r2SCAN+rVV10 predicts that He(i) (q = 0) in CaPb2Te3 (P-3m1) (24-site supercell, all Δμ = 0 relative to the elemental phases) (remark: doubtful: it includes the strain energy of another functional's geometry) has a formation energy E_f of 0.71 eV.
GGA-PBEsol gives a neutral Cr vacancy in ScCrO3 (Pnma) (40-atom cell, from the pure elements) (remark: not the ground state) a formation energy E_f of 3.31 eV.
HSE06 predicts that Al(i) (q = 0) in InAl5Sb6 (P3m1) (48-site supercell, all Δμ = 0 relative to the elemental phases) (remark: doubtful: it includes the strain energy of another functional's geometry) has a formation energy E_f of 2.63 eV.
PET-OMat-S (machine-learned potential) gives Al(La) (q = 0) in La2CoAl8 (P4/mmm) (33-site supercell, all Δμ = 0 relative to the elemental phases) a formation energy E_f of 2.29 eV.
LDA predicts that Cu(i) (q = 0) in ordered Sn0.125Si0.875 (P21/m) (Si-rich environment, 32 atoms per supercell) (remark: doubtful: it includes the strain energy of another functional's geometry) has a formation energy E_f of 1.36 eV.
r2SCAN+D4 gives V(In) (q = 0) (site 5 of 7) in In7GaSe7S (Pm) (32-site supercell, all Δμ = 0 relative to the elemental phases) a formation energy E_f of 2.94 eV.
HSE06 predicts that O(i) (q = 0) in HfTi4MoN6 (C2/m) (36-site supercell, all Δμ = 0 relative to the elemental phases) (remark: doubtful: it includes the strain energy of another functional's geometry) has a formation energy E_f of 0.64 eV.
LDA gives a neutral Se interstitial in NaCr5Se8 (C2/m) (28-atom cell, from the pure elements) (remark: doubtful: it includes the strain energy of another functional's geometry) a formation energy E_f of 0.60 eV.
MACE-MPA-0 (machine-learned potential) gives a neutral In-on-Ga antisite (site 2 of 5) in InGa5P2As4 (Cm) (36-atom cell, from the pure elements) a formation energy E_f of 0.34 eV.
HSE06 predicts that Va(V) (q = 0) in TaVN (P3m1) (27-site supercell, all Δμ = 0 relative to the elemental phases) (remark: doubtful: it includes the strain energy of another functional's geometry) has a formation energy E_f of 2.72 eV.
BEEF-vdW gives V(P) (q = 0) (next to 4 B) in AlB2P2As (P21) (48-site supercell, all Δμ = 0 relative to the elemental phases) (remark: doubtful: it includes the strain energy of another functional's geometry) a formation energy E_f of 4.63 eV.
BEEF-vdW predicts that B(i) (q = 0) in Hf4NO (P-1) (36-site supercell, all Δμ = 0 relative to the elemental phases) (remark: doubtful: it includes the strain energy of another functional's geometry) has a formation energy E_f of -0.25 eV.
SevenNet-l3i5 (machine-learned potential) gives V(Ca) (q = 0) in CaHf3N4 (P63/mmc) (48-site supercell, all Δμ = 0 relative to the elemental phases) a formation energy E_f of 1.24 eV.
HSE06 predicts that a neutral Ne interstitial in In2STe2 (Fdd2) (30-atom cell, from the pure elements) has a formation energy E_f of 0.09 eV.
r²SCAN predicts that Si(Ge) (q = 0) in ordered Sn0.5Ge0.25Si0.25 (Ama2) (32-site supercell, all Δμ = 0 relative to the elemental phases) has a formation energy E_f of 0.17 eV.
LAK gives K(Ag) (q = 0) in Rb2KAg3Sb2 (R-3m) (32-site supercell, all Δμ = 0 relative to the elemental phases) (remark: doubtful: it includes the strain energy of another functional's geometry) a formation energy E_f of 0.79 eV.
PET-OMAD-S (machine-learned potential) gives H(i) (q = 0) in Hf3ZrS7Te (Pm) (24-site supercell, all Δμ = 0 relative to the elemental phases) (remark: doubtful: it includes the strain energy of another functional's geometry) a formation energy E_f of 0.53 eV.
WC gives V(Al) (q = 0) in Ta2Ir2AlSb (Fdd2) (24-site supercell, all Δμ = 0 relative to the elemental phases) (remark: doubtful: it includes the strain energy of another functional's geometry) a formation energy E_f of 5.02 eV.
TM predicts that P(As) (q = 0) (site 2 of 3) in ordered GaP0.625As0.375 (P1) (32-site supercell, all Δμ = 0 relative to the elemental phases) (remark: doubtful: it includes the strain energy of another functional's geometry) has a formation energy E_f of -0.11 eV.
AM05 gives Ni(Ir) (q = 0) in CuNiIrS4 (Imma) (28-site supercell, all Δμ = 0 relative to the elemental phases) (remark: doubtful: it includes the strain energy of another functional's geometry) a formation energy E_f of 0.22 eV.
rMS-RPBEl predicts that Ni(Sc) (q = 0) in ScIrNiIn (F-43m) (32-site supercell, all Δμ = 0 relative to the elemental phases) (remark: doubtful: it includes the strain energy of another functional's geometry) has a formation energy E_f of 2.24 eV.
r²SCAN gives a neutral Zn vacancy in Pd8Zn2P (P4/mmm) (44-atom cell, from the pure elements) a formation energy E_f of 2.70 eV.
HSE06 predicts that V(Te) (q = 0) (site 3 of 5) in W3MoS3Te5 (P1) (24-site supercell, all Δμ = 0 relative to the elemental phases) (remark: doubtful: it includes the strain energy of another functional's geometry) has a formation energy E_f of 2.60 eV.
PET-OMat-S (machine-learned potential) predicts that a neutral N vacancy (site 1 of 8) in HfTa2Nb5N8 (P1) (32-atom cell, from the pure elements) has a formation energy E_f of 2.29 eV.